First-principles data

- Co2Pt, slab model of the (110) surface, roughly 7 Å in thickness, a {100} face of the cubic parent, outermost cobalt substituted with iron: BEEF-vdW vacuum work function 5.1 eV
- cubic PtIn2 (Fm-3m), Co on the In site, 1/16 substitution: DFT (PBEsol) D(E) averaged from about 0.4 eV below to about 0.4 eV above EF 0.479 states/eV per atom, near-EF spin polarization -20.92 %, total spin moment per cell 0.940 μB, maximum site-projected spin moment 1.585 μB
- monoclinic Mg3ZnAl (C2/m): DFT (r2SCAN) a-axis lattice constant 10.43 Å, cell length b 4.535 Å, c lattice constant 8.440 Å, mass density 2.757 g/cm³, average nearest-neighbor distance 2.743 Å, conventional unit cell angle β 93.83 °
- ThNAt (P4/nmm): optB86b-vdW directionally averaged hole effective mass (harmonic mean) 0.414 m0
- rhombohedral K2ScTlI6 (R3), Br on the I site (site 2 of 2), 1/24 substitution: hybrid DFT (HSE06) calculated widest band gap in the vicinity of the Fermi level 3.328 eV, calculated HOMO-LUMO gap 3.328 eV
- Rb2CuCl2Br2 (Cmce), (001) surface, 7.1 Å film: DFT (LDA) E_vac − E_CBM 5.6 eV
- Y2NiN2 (I4/mmm), (110) surface, 9.7 Å film: DFT (LDA) vacuum work function 3.2 eV
- monoclinic HgZn2Te3 (Cm), Sb on the Te site (site 1 of 6), 1/18 substitution: hybrid DFT (HSE06) calculated widest band gap in the vicinity of the Fermi level 1.002 eV, calculated HOMO-LUMO gap 0.000 eV
- HfAg4Zn5 (P4/mmm): DFT (PBEsol) D(E) averaged from about 0.2 eV below to about 0.2 eV above EF 0.358 states/eV per atom, polycrystalline shear modulus in the Voigt-Reuss-Hill approximation 38.52 GPa, Young's modulus E in the Hill approximation 104.1 GPa, C11 137.9 GPa, C12 105.3 GPa, C13 108.3 GPa
- orthorhombic TiW2NbO8(010) surface (Cmm2), t_film = 10.3 Å: PET-OMat-S (machine-learned potential) surface energy per unit area 0.7 J/m2
- GaAlBN3 (Cmc21), neutral N vacancy (site 1 of 3), 24-atom cell: MGGAC (remark: doubtful: the moment doesn't fit the electron count, so bands are partly filled on this k-mesh) total spin moment per cell 0.708 μB, maximum site-projected spin moment 0.126 μB
- RuB, slab model of the (11-20) surface, around 7 angstroms thick, outermost ruthenium swapped out for cobalt: PBEsol+DMFT highest long-lived on-site d-electron moment in the paramagnetic (PM) phase 0.460 μB, maximum instantaneous local moment of a d shell 1.522 μB, quasiparticle mass enhancement 1/Z 1.654
- CdHg5Te6 (P31m): PET-OMAD-S (machine-learned potential) polycrystalline shear modulus in the Voigt-Reuss-Hill approximation 10.64 GPa, Young's modulus E in the Hill approximation 29.22 GPa, maximum zone-centre vibrational frequency of the computational cell 146.2 1/cm, mixing enthalpy with respect to P63mc CdTe and P63mc HgTe 1.934 meV atom⁻¹, Poisson's ratio (Hill) 0.373, longitudinal wave velocity of the polycrystalline aggregate 2.643 km s⁻¹
- ScCr2Ga4 (I4/mmm), (101) surface, 11.8 Å film: DFT (PBEsol) (remark: doubtful) D(E) averaged from about 0.2 eV below to about 0.2 eV above EF 0.585 states/eV per atom, maximum site-projected spin moment 1.010 μB
- orthorhombic Zr5In(010) surface (Cmmm), t_film = 6.8 Å: hybrid DFT (HSE06) (remark: doubtful: it includes the strain energy of another functional's geometry) surface energy per unit area 1.9 J/m2
- cubic IrPd7 (Fm-3m): r²SCAN+rVV10 D(E) averaged from about 0.4 eV below to about 0.4 eV above EF 1.554 states/eV per atom
- antifluorite K2IrBr6(111) surface, t_film = 17.6 Å: hybrid DFT (HSE06) (remark: doubtful: it includes the strain energy of another functional's geometry) surface energy per unit area 0.1 J/m2
- tetragonal LaYAgCu (P4mm), Fe on the Cu site, 1/8 substitution: DFT (PBEsol) energy of substitution 0.7 eV
- monoclinic Ta2Te2Se (C2/m): HSE06+D3(BJ) calculated energy band gap 0.0 eV
- rhombohedral YSc2N (R-3m): r²SCAN+D3(BJ)+SOC D(E) averaged from about 0.2 eV below to about 0.2 eV above EF 1.151 states/eV per atom, ⟨vF⟩ 1.922 10⁵ m/s
- hexagonal Nb4GaC2P(11-20) surface (P-6m2), t_film = 4.8 Å: hybrid DFT (HSE06) (remark: doubtful: it includes the strain energy of another functional's geometry) surface energy per unit area 2.6 J/m2
- TiZrCN (R3m), F substituting for N, 1 in 7: DFT (r2SCAN) energy of substitution -0.9 eV
- V2Pt2S3Se5 (Cm): r²SCAN+D3(BJ) a-axis lattice constant 23.73 Å, cell length b 3.544 Å, c lattice constant 5.859 Å
- Mn3B2 (P4/mbm), (101) surface, 5.1 Å film: hybrid DFT (HSE06) calculated energy band gap 0.0 eV
- monoclinic Pt8PdAl2(001) surface (C2/m), t_film = 17.8 Å: WC (remark: doubtful: it includes the strain energy of another functional's geometry) surface energy per unit area 2.3 J/m2
- CoPt3CuNi3 (C2): hybrid DFT (HSE06) magnetization M 0.7 μB/atom
- orthorhombic InGa7P8 (Amm2), neutral vacancy on the P sublattice (site 2 of 4), calculated in a cell of 32 atoms: DFT (PBEsol) mean radial displacement of the defect's first coordination shell (positive outward) -0.153 Å, largest displacement magnitude among host-lattice atoms 0.797 Å
- tetragonal La2Zr2O5Te2(101) surface (I4/mmm), t_film = 8.1 Å: DFT (PBEsol) E_vac − E_VBM 3.5 eV
- IrCoCuAl, slab model of the (110) surface, around 8 angstroms thick, outermost aluminum swapped out for ruthenium: HSE03 (remark: doubtful) vacuum work function 4.9 eV
- monoclinic LiH2N (C2/c), isolated sheet, 2L: optB88-vdW directionally averaged hole effective mass (harmonic mean) 1.083 m0
- orthorhombic Cu4ZnHgSn2Se4Te4 (Amm2): hybrid DFT (HSE06) (remark: doubtful) calculated energy band gap 0.2 eV
- orthorhombic Ti2Cr2N3 (Fmmm): SCAN+rVV10 D(E) averaged from about 0.4 eV below to about 0.4 eV above EF 0.648 states/eV per atom